DFT results

[rev-vdW-DF2] CH₃C(CH₂)CH₃(ad) → CH₃C(CH₂)CH₂(ad) + H(ad) on β-Mo₂N(001) (Mo/N-terminated) (remark: this method missed its lab check): activation energy (E_a) relative to the adsorbed reactant state = 0.40 eV, E_TS − E(gas-phase reactant) = -1.03 eV
[DFT-HSE06] 4H-silicon carbide, Cu replacing Si, hexagonal Si site, spin moment 2 μB in charge state -1 and 1 μB in charge state -2 (remark: such energies were too low in their lab check): vertical emission energy for radiative electron capture at charge state -1 = 1.00 eV, vertical absorption energy for exciting an electron from the defect at charge -2 to the conduction band = 1.56 eV, E_em for hole capture at q = -2 (vertical, if radiative) = 1.58 eV, vertical photoionization energy for hole emission from charge state -1 = 2.14 eV
[ωB97M-V//ωB97X-D3(BJ)] the reactant complex of the gas-phase abstraction YCl3 + SiH3 → YCl2 + SiH3Cl, doublet (remark: not checked against measurements): ΔH(298 K) relative to separated reactants = -34.1 kJ mol⁻¹
[DFT-r2SCAN] a-InGaZnO₄, O atom (bonded to 3 In and 1 Ga; 3.59 Å from the defect) at interstitial H (charge -1; as a hydroxyl; nearest metals Ga at 2.7 Å, In at 2.8 Å, In at 2.8 Å, Zn at 2.9 Å and In at 2.9 Å) (remark: not checked against measurements; a learned potential made the glass; it may ionize in a larger cell; metals trap two of the electrons, and in HSE06 such forms are almost never as stable as charge +1; without the cell's charged background, about 0.2 eV higher per unit of positive charge; with the core hole its sign may differ): initial-state O 1s core-level shift (CLS) from the mean O binding energy in the defect-free film = 0.20 eV, defect-induced initial-state shift in the O 1s binding energy of the same atom = 0.00 eV
[harmonic transition-state theory on optB88-vdW//rev-vdW-DF2] the reaction Ti(NH)F* + H* → Ti(NH)* + HF* on N/Ti-terminated TiN(100) (remark: the same calculation in rev-vdW-DF2 missed its lab check on barriers; freeing the products takes more than this barrier; a reactant or product has no intact minimum): log₁₀(k_1/s⁻¹), forward step, per site with θ = 1 for each adsorbed reactant, T = 200 °C = -13.1, log₁₀(k_1/s⁻¹), forward step, per site with θ = 1 for each adsorbed reactant, T = 300 °C = -8.4, log₁₀(k_1/s⁻¹), forward step, per site with θ = 1 for each adsorbed reactant, T = 400 °C = -5.2
[DFT-PBEsol] Ti substituting for Ru at the metastable form of the coincidence interface of RuAl(110) with O-terminated α-quartz SiO2(0001), one impurity atom per 1.26 nm², near-coincidence match of 10:6 surface cells, in-plane rotation 0°, misfit accommodated by straining SiO₂ 1.1% and -1% (remark: not checked against measurements; an idealized interface, with no sites tried inside the SiO2; the partner has distorted; the clean interface may be only metastable; the interface was relaxed in a higher electronic state): min E_seg vs. substitutional solute in bulk RuAl (E_seg < 0: segregation favored) = -3.60 eV
[optB88-vdW//rev-vdW-DF2] CH₃CCH* dissociation to CH₃CC* + H* on the NiAl(110) surface exposing both Al and Ni (remark: the same calculation in rev-vdW-DF2 missed its lab check): activation energy (E_a) relative to the adsorbed reactant state = 1.42 eV, E_TS − E(gas-phase reactant) = -0.51 eV
[CCSD(T)//ωB97X-D3(BJ)] gas-phase DEA reaction ZrH₂Cl₂ + e⁻ → ZrHCl₂⁻ + H (remark: not checked against measurements; a ground state's spin is unsure): thermochemical reaction threshold ΔE(0 K) = 1.73 eV
[DFT-r2SCAN] hexagonal ruthenium metal (P6₃/mmc), under uniaxial compression along [21̄1̄0], all other stress components relaxed: σ_true (compression positive) at compressive strain ε = 0.8% = 4.23 GPa, σ_true (compression positive) at compressive strain ε = 2% = 11.2 GPa, σ_true (compression positive) at compressive strain ε = 4% = 24.8 GPa, σ_true (compression positive) at compressive strain ε = 6% = 40.4 GPa, σ_true (compression positive) at compressive strain ε = 8% = 58.0 GPa, σ_true (compression positive) at compressive strain ε = 10% = 77.5 GPa
[LAK] Nb on Al's site in a stack of amorphous Al₂O₃ between Mo(110) electrodes, 2.4 Å off the electrode's outermost plane at interface 1, site: 4 O, 8.9×10¹³ per cm² (remark: one site in one model; includes another atom's leaving its site): Bader electrons gained by the electrode from the defect = 0.34, net atomic charge of Nb from Bader analysis = 2.06 e
[rev-vdW-DF2] CHC(CF₃)O + O → CC(CF₃)O + OH reaction with all species adsorbed on Rh(211): breaking C-H bond distance at the TS = 1.35 Å, H-O bond length in the transition state (forming bond) = 1.35 Å, abs(ν_imag) at the TS, rigid slab = 1447 cm^-1, net QTAIM charge on the adsorbate in the transition state = -1.33 e, zero-point energy contribution to the forward activation barrier = -0.17 eV
[HSE06 ΔSCF on r2SCAN+rVV10 geometries] Si(100)-(2×1), with one H on each dimer atom, C atom (in C4F5; bonded to 2 C, and to Si of the surface) of reacted hexafluorobutadiene (split into C4F5 (on Si) and F (on Si)), coverage 0.85 per nm² (remark: its lab check passed, but had no case like this; other products may be lower): BE(C 1s) relative to E_vac of the surface prior to adsorption (single-line experimental calibration) = 289.56 eV
[transition-state theory on rev-vdW-DF2 on r2SCAN+rVV10 geometries] fluorine-doped silicate glass (SiOF) with 7 at% F (Si₃₆F₈O₆₈ supercell), one Cl2 molecule (remark: not checked against measurements; the glass is a bond-switching model; uncertain by an order of magnitude or more; a real film may be far more permeable): log10 of the permeation coefficient in mol/(m·s·Pa) (low-pressure limit, 200 °C, median of 5 cells) = -28.0, log10 of the permeation coefficient in mol/(m·s·Pa) (low-pressure limit, 400 °C, median of 5 cells) = -24.4, log10 of the permeation coefficient in mol/(m·s·Pa) (low-pressure limit, 900 °C, median of 5 cells) = -20.7
[CCSD(T)//ωB97X-D3(BJ)] splitting of NH(g) into atomic nitrogen and atomic hydrogen (remark: not checked against measurements): dissociation energy at 0 K = 3.33 eV
[r2SCAN-D4//ωB97X-D3(BJ)] gas-phase dissociation SnMe2Cl2 → SnMeCl2 + CH3 (remark: not checked against measurements): dissociation energy at 0 K = 2.60 eV
[ωB97X-D3(BJ)] gaseous BeH2⁺, doublet, in loosely held pieces, cation of: beryllium dihydride: zero-point vibrational energy = 0.337 eV
[transition-state theory on ωB97M-V//r2SCAN+rVV10] a-HfO₂ with 6.7 OH/nm², reaction O-H* + AlEt3 → O-AlEt2* + C2H6 (first ligand exchange), cell cross-section 1.19 nm² parallel to the surface (remark: r2SCAN+rVV10 missed its lab check on barriers; one patch of a glass that a learned potential made): log10(k/s⁻¹) from the adsorbed state at 100 °C = 4.2, log10(k/s⁻¹) from the adsorbed state at 200 °C = 5.9, log10(k/s⁻¹) from the adsorbed state at 300 °C = 6.9, log10(k/s⁻¹) from the adsorbed state at 400 °C = 7.7
[r2SCAN on HSE06 geometries] quartz (silicon dioxide) (P3₂21), complex formed by the H interstitial and P replacing Si, charge +1, spin 1/2, about C1 symmetry, nucleus: P with 3 O at 1.51 to 1.55 Å, part of the defect and with the most spin (remark: this charge is never the stable one): spin-up minus spin-down electron count in the atom's Voronoi cell = 0.596 electrons
[HSE06-D3//r2SCAN+rVV10] 3-hexyne adsorbed on β-Si3N4(0001) with 6.0 F and 6.0 NH per nm², coverage 0.67 per nm², intact (remark: not checked against measurements): adsorbate binding energy E_b (more negative = stronger binding) = -0.54 eV
[detailed balance with unit sticking on optB88-vdW//rev-vdW-DF2] CH₂NH* on Si-terminated TiSi₂(021) (C49 phase, cell with a < c < b) (remark: the same calculation in rev-vdW-DF2 missed its lab check on binding energies; the surface itself rearranges): desorption rate constant at 200 °C, log10(k/s⁻¹) = -1.7, desorption rate constant at 300 °C, log10(k/s⁻¹) = 1.7, desorption rate constant at 400 °C, log10(k/s⁻¹) = 4.1
[PBEsol + Boltzmann transport with a constant relaxation time] rhombohedral Nb₂Be₁₇ (R3̄m), structure optimized with r2SCAN (remark: the same calculation in r2SCAN missed its lab check on Hall coefficients for a constant mean free path): weak-field ordinary Hall coefficient at 295 K with the magnetic field along the a axis = 4.93 ×10⁻¹⁰ m³/C, weak-field ordinary Hall constant at 295 K for a c-axis field (positive if hole-like) = 1.17 ×10⁻¹⁰ m³/C, orientationally averaged weak-field ordinary Hall coefficient at 295 K = 3.67 ×10⁻¹⁰ m³/C
[rev-vdW-DF2] triclinic molybdenum(VI) tetrachloride oxide (P1̄) (remark: has imaginary modes): volume = 23.9 Å³ per atom
[r2SCAN+rVV10] Si₂N₂O (amorphous), one Ar atom, at the minimum-energy site of one simulation cell, centre 3.21 Å from the closest atom of the guest-free glass, closest contact Ar···O = 3.23 Å (remark: not checked against measurements; a learned potential made the glass): insertion energy (from the gas phase, negative when bound) = -0.32 eV, ZPE correction to the solution energy = 0.01 eV
[DFT-r2SCAN] In-Ga-O in the amorphous phase (In:Ga at. ratio 1:1), O atom (neighbours Ga at 1.83 Å (which has 4 O), Ga at 1.92 Å (4 O), In at 2.12 Å (5 O); 3.94 Å from the defect) at an O vacancy (charge +2; the missing O was bonded to 1 In and 2 Ga; nearest metals Ga at 1.7 Å, Ga at 1.8 Å, In at 2.1 Å, Ga at 3.0 Å and Ga at 3.2 Å) (remark: such values missed their lab check; a learned potential made the glass): ¹⁷O NMR quadrupolar coupling parameter C_Q = 5.46 MHz, EFG asymmetry parameter η = 0.41
[scalar-relativistic r2SCAN] pair of neutral Br and Pt atoms in vacuum, lowest state found, V(r)/(Z_1Z_2e²/4πε_0r) (remark: not checked against measurements): screening function at an interatomic distance of 0.35 Å = 0.0830, screening function at an interatomic distance of 0.4 Å = 0.0652, screening function at an interatomic distance of 0.45 Å = 0.0518, screening function at an interatomic distance of 0.5 Å = 0.0409, screening function at an interatomic distance of 0.6 Å = 0.0259, screening function at an interatomic distance of 0.7 Å = 0.0172
[rev-vdW-DF2//r2SCAN+rVV10] a-Al₂O₃ (7.2 OH/nm²), reaction O-H* + MoCl5 → O-MoCl4* + HCl at a full inhibitor layer of CF3C2H4SH (bound by CF3C2H4SH + OH* → C3H4SF3* + H2O; 2.7 per nm²), less one molecule per cell,, cell footprint 1.11 nm² (remark: not checked against measurements; one patch of a glass that a learned potential made; the slab has a lower form): final-state energy with products adsorbed, relative to reactants at infinite separation = -0.86 eV, reaction energy including product desorption, relative to the separated reactants = -0.49 eV
[DFT-r2SCAN] a-Ga₂O₃, Ga atom (bonded to 5 O; 2.88 Å from the defect) at interstitial H (charge +1; as a hydroxyl; nearest metals Ga at 2.2 Å, Ga at 2.3 Å, Ga at 2.6 Å, Ga at 2.9 Å and Ga at 2.9 Å) (remark: not checked against measurements; a learned potential made the glass; includes a lasting rearrangement of the glass; without the cell's charged background, about 0.2 eV higher per unit of positive charge; with the core hole its sign may differ): initial-state Ga 1s core-level shift (CLS) from the mean Ga binding energy in the defect-free film = -0.07 eV, defect-induced initial-state shift in the Ga 1s binding energy of the same atom = 0.09 eV
[HISS] O-vacancy defect in an a-Ga-Zn-O film composition of Ga:Zn = 1:1 (atomic) (remark: a learned potential made the glass; leaves out levels buried in the valence band): SD over sites of the filled KS defect level, q = 0 = 0.40 eV
[RPBE//r2SCAN+rVV10] H-terminated GaN(0001), reaction NH3(g) + H* → NH2* + H2(g) (exchange with a surface group; the molecule's H atom bonds to the surface group's H atom, and the rest of the molecule stays on the surface) at a surface Ga atom, θ_H = 0.75 ML, cell area 1.05 nm² (remark: not checked against measurements): ΔE_ads before reaction (negative if bound) = -1.22 eV, E_rxn (separated products vs. separated reactants) = -0.06 eV, pre-desorption reaction energy, from separated reactants to adsorbed products = -0.02 eV, product desorption energy = -0.04 eV
[optB88-vdW//PBE0-D3(BJ)] gas-phase reaction SiH2Cl2 → SiCl2 + H2 (remark: not checked against measurements): 298 K enthalpy of reaction = 122.7 kJ mol⁻¹
[r2SCAN + Landauer transport] the asymmetric 47° grain boundary (-3 7 -6)/(-3 1 -6) in C11b MoSi2 (remark: this method missed its lab check on pure metals' clean boundaries; a lower structure may exist; sensitive to the cell, as the crystal has few channels): specific resistance (resistance × area) = 32.3 fΩ m², electron reflection coefficient R (mean), (3̄ 7 6̄) side incidence = 79.7 %, electron reflection coefficient R (mean), (3̄ 1 6̄) side incidence = 81.4 %, Landauer conductance per unit area = 0.02495 ×10¹⁵ S/m²
[rev-vdW-DF2] Li adatom on a freestanding 2H-MoTe₂ monolayer (remark: a carrier spreads over the cell; not checked against measurements): binding energy of the free neutral atom to the sheet (positive if bound) = 1.41 eV